Computed values

Task: estimate the HISS result for O-vacancy defect near the interface of an amorphous HfO2 film on amorphous SiO2 (1.2 Å into the amorphous HfO2 from interface 1) (remark: one site in one model; shallow levels aren't counted; a nearby site is lower; a lower state of another sort isn't counted; a lower structure may be missing).
Answer: stable charge state at the a-HfO2 VBM 2 e and defect charge state with the Fermi level at the conduction band edge of amorphous HfO2 0.00 e